DFT results

Formula & Symmetry & System & Method & Remark & Result & expt. \\
\hline
PtCo₂PdNi₄ & P4̄m2, #115 & - & PBEsol & doubtful & magnetocrystalline anisotropy (positive for an easy axis) 0.039 meV/atom; magnetocrystalline anisotropy per volume (positive for an easy axis) 0.538 MJ/m³ & - \\
TaMnCu₆ & P4/mmm, #123 & on the lattice of TaMnNi6 & rVV10 & doubtful & magnetocrystalline anisotropy (positive for an easy axis) -0.504 meV/atom; magnetocrystalline anisotropy per volume (positive for an easy axis) -6.693 MJ/m³ & - \\
Rh5Co & P-3m1 & - & PBEsol & doubtful & magnetocrystalline anisotropy (positive for an easy axis) 0.015 meV/atom & - \\
Ca2Co3Cd & R-3m & - & PBEsol & doubtful & magnetocrystalline anisotropy (positive for an easy axis) 0.052 meV/atom; magnetocrystalline anisotropy per volume (positive for an easy axis) 0.489 MJ/m³ & - \\
Co₂NiPd & P4/nmm, #129 & - & PBEsol & doubtful & magnetocrystalline anisotropy (positive for an easy axis) -0.023 meV/atom; magnetocrystalline anisotropy per volume (positive for an easy axis) -0.323 MJ/m³ & - \\
AgMnTe₂ & R3m, #160 & - & LDA & not the ground state; doubtful & magnetocrystalline anisotropy (positive for an easy axis) 0.013 meV/atom; magnetocrystalline anisotropy per volume (positive for an easy axis) 0.092 MJ/m³; orbital moment of the most magnetic element 0.085 μB & - \\
CoPt₂Cu₂ & P3̄m1, #164 & +1.2% uniaxial strain along [0001] & PBEsol & doubtful & magnetocrystalline anisotropy (positive for an easy axis) 0.023 meV/atom; magnetocrystalline anisotropy per volume (positive for an easy axis) 0.285 MJ/m³ & - \\
Mn₂FeNi₃ & P4/mmm, #123 & - & LDA & doubtful & magnetocrystalline anisotropy (positive for an easy axis) 0.029 meV/atom; magnetocrystalline anisotropy per volume (positive for an easy axis) 0.456 MJ/m³; orbital moment of the most magnetic element 0.044 μB & - \\
PtCo₃ & Pm3̄m, #221 & -1.6% biaxial strain in the (110) plane & PBEsol & doubtful & magnetocrystalline anisotropy (positive for an easy axis) 0.080 meV/atom; magnetocrystalline anisotropy per volume (positive for an easy axis) 1.120 MJ/m³ & unstrained PtCo3 (hcp, P63/mmc): magnetic anisotropy constant = 2 MJ/m³ (uniaxial Ku, rounded to one digit) \\
CaCoSb₂ & P4/nmm, #129 & - & PBEsol & doubtful: the k-mesh, or the interpolation on it, may be too coarse & magnetocrystalline anisotropy (positive for an easy axis) 0.004 meV/atom; magnetocrystalline anisotropy per volume (positive for an easy axis) 0.032 MJ/m³ & - \\
CoAu7 & I4/mmm & - & PBEsol & not the ground state; doubtful & magnetocrystalline anisotropy (positive for an easy axis) -0.022 meV/atom & - \\
Sc3CoIn2 & P4/mmm & at 10 GPa & PBEsol & doubtful: differences from other cells or methods may come from unequal k-meshes, smearings or other settings & magnetocrystalline anisotropy (positive for an easy axis) 0.000 meV/atom; magnetocrystalline anisotropy per volume (positive for an easy axis) 0.004 MJ/m³ & - \\